DFT results

1. In3Zn3Pt2PdZr3 (Imm2, no. 44): WC (remark: doubtful: it includes the strain energy of another functional's geometry) energy of mixing from ZrPtZnIn and ZrPdZnIn in the F-43m structure -0.874 meV/atom